Calculated properties

crystal & functional & remark & harmonic free energy of adsorption at 10 Pa (200 °C) [eV] & harmonic free energy of adsorption at 10 Pa (300 °C) [eV] & harmonic free energy of adsorption at 10 Pa (400 °C) [eV] \\
\hline
MoOBr/MoSi$_{2}$(10$\bar{1}$1) (hexagonal phase, Si termination) & RPBE//rev-vdW-DF2 & the same calculation in rev-vdW-DF2 missed its lab check on binding energies & -2.45 & -2.14 & -1.84 \\
BCl$_{3}$ adsorbed on the Mo(110) surface & optB88-vdW//rev-vdW-DF2 & the same calculation in rev-vdW-DF2 missed its lab check on binding energies & -0.85 & -0.60 & -0.36 \\